First-principles data

When Sc$_{3}$ZrSb$_{4}$ (201) (Cmmm) (Sc$_{3}$ZrSb$_{4}$-terminated, with Sc$_{3}$ZrSb$_{4}$ beneath) is calculated with r²SCAN+rVV10, the work function is 4.06 eV.
When ZrRh$_{4}$Zn$_{2}$Ga (101) (P4/mmm) (terminated by a half-occupied layer of Rh, with 2 Zn beneath) is calculated with r²SCAN, the work function is 4.60 eV.
When the (100) surface of V7Al45 (C2/m) (ending in half a plane of Al over Al, V2Al2, 2 Al, 2 Al, 2 Al, Al, VAl, Al, 2 Al, 2 Al, 2 Al, V2Al2, Al, 2 Al and 2 Al) is calculated with r²SCAN, the work function is 4.26 eV.
We ran r²SCAN on Mg$_{2}$RhPt (111) (Fm$\bar{3}$m) (Mg-terminated, with Pt beneath) and found that its work function is 3.37 eV.